First-principles data

| Formula | Functional | Remark | Harmonic free energy of adsorption at 10 Pa (200 °C) [eV] | Harmonic free energy of adsorption at 10 Pa (300 °C) [eV] | Harmonic free energy of adsorption at 10 Pa (400 °C) [eV] |
|---|---|---|---|---|---|
| N2 on Rh(211) | RPBE//rev-vdW-DF2 | the same calculation in rev-vdW-DF2 missed its lab check on binding energies | 0.60 | 0.81 | 1.02 |
| MoI3 adsorbed on Si-terminated t-MoSi2(112) | r²SCAN+rVV10//rev-vdW-DF2 | the same calculation in rev-vdW-DF2 missed its lab check on binding energies | -4.00 | -3.70 | -3.40 |